Calculated properties

Calculations on the reaction Ti(N(CH3)2)3Cp(g) + 2 SiHCl3(g) + 8 H2(g) → TiSi2(s) + 3 HCN(g) + 8 CH4(g) + 6 HCl(g) with CCSD(T) with measured sublimation enthalpies and rev-vdW-DF2's formation energy of the solid yield a reaction enthalpy at 298 K of 2.01 eV.
With CCSD(T) with measured sublimation enthalpies, we obtain for the reaction MoH2Cp2(g) + 9 O2(g) → Mo(s) + 8 CO2(g) + 2 CO(g) + 6 H2(g) a reaction enthalpy at 298 K of -37.53 eV.
Calculations on Ti₅Si₃ deposition via 5 Ti(C₆H₆)₂(g) + 3 Si₂H₆(g) → Ti₅Si₃(s) + 10 C₆H₆(g) + 3 H₂(g) + 3 SiH₄(g) with ωB97M(2) with measured sublimation enthalpies and rev-vdW-DF2's formation energy of the solid (remark: the same calculation in ωB97M-V missed its lab check) yield a reaction enthalpy at 298 K of -7.48 eV.